DFT results

When Ta-for-Ru substitution in amorphous Ru72B28 (mean over sites) is calculated with DFT (r2SCAN) (remark: not checked against measurements; a learned potential made the glass; only 2 sites gave a value; sites were chosen for an easy hop of the host's atom), the energy barrier for hopping into an adjacent Ru vacancy is 0.82 eV.
We ran RPBE on r2SCAN geometries on Mg on Ru's site in amorphous Ru50Zr50 (mean over sites) (remark: not checked against measurements; a learned potential made the glass; some hops end in hardly any well; sites were chosen for an easy hop of the host's atom) and found that its energy barrier for hopping into an adjacent Ru vacancy is 0.61 eV.